DFT results

Crystal & System & Theory & Remark & Adsorption energy (negative if bound) [eV] \\
\hline
H$_{2}$O adsorbed on Rh(111) already carrying 3.0 CH$_{2}$CHCH$_{2}$ adsorbates per square nanometre & 1.01 nm² cell & RPBE//rev-vdW-DF2 & the same calculation in rev-vdW-DF2 missed its lab check on clean surfaces & 0.04 \\